Simulation summary

Formula & System & Method & Remark & Result \\
\hline
gaseous TeH(hmds) & name: (bis(trimethylsilyl)amido)hydridotellurium & binary-encounter-Bethe (BEB) theory on G0W0 levels//ωB97X-D3(BJ) & not checked against measurements & total cross section for ionization by electron impact at 8 eV 0.00489 Å²; total cross section for ionization by electron impact at 10 eV 0.833 Å²; total cross section for ionization by electron impact at 12 eV 2.34 Å²; total cross section for ionization by electron impact at 15 eV 6.39 Å²; total cross section for ionization by electron impact at 20 eV 14.8 Å²; total cross section for ionization by electron impact at 30 eV 25.9 Å² \\
clean cubic TaN(100) in a distorted geometry & C atom (bonded to 3 H and C; one of 2 alike) of intact adsorbed Ru(EtCp)2, coverage 0.65 per nm² & PBEsol ΔSCF on r²SCAN+rVV10 geometries & its lab check passed, but had no case like this; the thin slab distorts; the surface is metastable, as it has a lower form; a lower magnetic state wasn't used; partly dissociated, with a bond stretched by over 18%; the slab is probably too thin, so it may be 0.4 eV off; a bond of the surface opens; the hole is probably overscreened in this small cell; a charge-transfer final state, so the main line may lie higher & C 1s binding energy (referenced to the Fermi level, calibrated to one measured line) 285.81 eV \\
amorphous Ga-Zn oxide (Ga:Zn = 1:1) & O atom (bonded to 1 Ga and 2 Zn; 3.71 Å from the defect) at an O vacancy (charge +2; the missing O was bonded to 1 Ga and 2 Zn; nearest metals Zn at 2.5 Å, Zn at 2.5 Å, Ga at 2.8 Å, Ga at 3.1 Å and Ga at 3.4 Å) & LAK on r²SCAN geometries & such values missed their lab check; a learned potential made the glass; includes a lasting rearrangement of the glass & ¹⁷O quadrupole coupling constant (C_Q) 3.93 MHz \\
a Ge dangling bond (backed by three Ge) near the interface of GeO2 on Ge(001) & 1.5 Å into the Ge from interface 2, total charge 0, reaction: Ge• + H2O → Ge-OH + H & LC-ωPBE & one path at one site in one model; the end is hardly a minimum; the climb out of an intermediate well exceeds this barrier; more than one step, with one saddle converged; not checked against measurements & reverse barrier 0.09 eV \\
α-cristobalite SiO2(101) slab with 4.9 OCH3 per nm² on its surface & recoil ejection of O from the surface, kick along the outward normal to the O atom, which has 2 O-Si bonds to the surface and lies 3.31 Å below the highest atom, 1.63 nm² cell at 0 K, one trajectory after a recoil of 12.02 eV & r²SCAN molecular dynamics & - & potential energy change ΔV at 4.59 fs along the trajectory 1.91 eV; potential energy change ΔV at 9.95 fs along the trajectory 5.61 eV; potential energy change ΔV at 17.44 fs along the trajectory 8.49 eV; potential energy change ΔV at 26.44 fs along the trajectory 9.35 eV; potential energy change ΔV at 39.94 fs along the trajectory 10.09 eV; potential energy change ΔV at 56.44 fs along the trajectory 10.31 eV \\
SiH3Cl adsorbed on the silicon-terminated (112) face of tetragonal WSi2 already covered with 6.4 bromine atoms per square nanometer & 1.24 nm² cell & rev-vdW-DF2 & this method missed its lab check on clean surfaces; the surface itself rearranges; the layer has a lower arrangement that the search missed & binding energy to the surface (negative if bound) -0.34 eV; change in E_ads with respect to the pristine surface (positive = less strongly bound) -0.01 eV \\
V_In near the interface of coherently strained In0.5Ga0.5As on InP(001) & 6.7 Å into the InP from interface 1, at a site bonded to 4 P & DFT-HSE06 & one site in one model; shallow levels aren't counted; the defect moves or rebonds away from this site & q (E_VBM ≤ EF ≤ E_CBM, In0.5Ga0.5As) 1 e \\
reaction Ni(iPr-amd)* → Ni(CH3CH(CH3)NC(CH3)NC(CH3)CH3)* + H* on Al-terminated Ni2Al3(10-11) & iPr-amd: N,N'-diisopropylacetamidinate & harmonic transition-state theory on optB88-vdW//rev-vdW-DF2 & the same calculation in rev-vdW-DF2 missed its lab check on barriers; the barrier may be too low, as DFT didn't follow the whole path & log₁₀ of the forward rate constant kf (s⁻¹) at 200 °C -3.2; log₁₀ of the forward rate constant kf (s⁻¹) at 300 °C -0.5; log₁₀ of the forward rate constant kf (s⁻¹) at 400 °C 1.4; log10 of the reverse reaction rate per site in s⁻¹ at unit coverages and 300 °C -3.9 \\
amorphous Ta2O5 with 4.7 OH per nm² & C atom (in C2H3O2; bonded to 3 H and C) of reacted acetic acid (split into C2H3O2 (on Ta) and H (on O)), coverage 0.79 per nm² & PBEsol ΔSCF on r²SCAN+rVV10 geometries & its lab check passed, but had no case like this; one small patch, and a learned potential made the glass; the surface is metastable, as it has a lower form; other products may be lower & C 1s BE (vs. E_vac of the adsorbate-free surface, one-point calibration to experiment) 289.48 eV \\
interstitial O near the interface of Si4O5N2 on Si(001) & 2.3 Å into the Si from interface 1, bonded to 2 Si at charge 0, Fermi level at the VBM of Si, against O2 molecules & DFT-HSE06 & one site in one model; not checked against measurements & defect formation energy in charge state 0 -3.11 eV \\
the reaction Mo(CH2CHCH2)Cp(CO)2* → Mo(CH2CCH2)Cp(CO)2* + H* on Mo(321) & - & rev-vdW-DF2 & this method missed its lab check; an adsorbate's ring lies on the surface, and has nearly left its metal; the barrier may be too low, as DFT didn't follow the whole path; the barrier may be far too high, as the path may not begin at the reactant's lowest pose & Ea from the adsorbed reactant 0.78 eV \\
clean (110) surface of tungsten & surface W atom (bonded to H and 10 W; level with the adsorbate-free surface's top heavy atom) beside intact adsorbed (benzene)(1,3-cyclohexadiene)ruthenium, coverage 0.88 per nm² & PBEsol ΔSCF on r²SCAN+rVV10 geometries & its lab check passed, but had no case like this; partly dissociated, with a bond stretched by over 18% & W 4f7/2 binding energy (referenced to the Fermi level, calibrated to one measured line) 31.22 eV; W 4f7/2 BE shift from the substrate signal -0.17 eV \\